Simulation summary

In2Pt8Sb (#123); DFT (PBE); mean density of states in a window of roughly ±0.4 eV centred on EF 0.420 states/eV per atom
rutile TiO2; r2SCAN meta-GGA (remark: doubtful); electron effective mass 0.88 mₑ [lab value: TiO2 (anatase, I41/amd): electron mass 1 m_e (single crystal)]
Cd4SSe2Te (Pmm2), +1% uniaxial strain along [010]; PET-OMAD-S (machine-learned potential); cell volume per atom 28.7 Å³/atom
Al3Mg (#65), (001) plane strained biaxially by +3%; DFT (PBEsol) (remark: doubtful); elastic strain energy 8.566 meV atom⁻¹
AlIn2SbAs2 (#119), (001) plane strained biaxially by -2%; PBE0; theoretical minimum direct band gap 1.031 eV
ordered PtS0.25SeTe0.75 (#6), +1.2% [010]/[001] shear strain; r²SCAN+D3(BJ); average nearest-neighbour interatomic distance 2.540 Å; minimum distance from Pt to its nearest neighbors 2.459 Å; maximum distance from Pt to its first-shell neighbors 2.658 Å
PdRuFe2 (#47), in the unit cell of Fe2CoPd; DFT (PBE); mean density of states in a window of roughly ±0.2 eV centred on EF 1.269 states/eV per atom; Fermi-surface average of vF 2.400 10⁵ m/s; spin polarization near EF -22.95 %; largest single-site spin moment (m_max) 2.403 μB
Co2TeO6 (#136); PBE+U; largest single-site spin moment (m_max) 3.050 μB